First-principles data

Compound; Case; Functional; Remark; Activation energy from the adsorbed reactant [eV]
H elimination from adsorbed Si₂H₆ to adsorbed SiH₃SiH₂ on Si-terminated IrSi(011) (lattice axes b < a < c) carrying 8.9 Cl/nm²; 1.57 nm² cell; RPBE//rev-vdW-DF2; the reactant is unbound in this method, so this means little; 1.84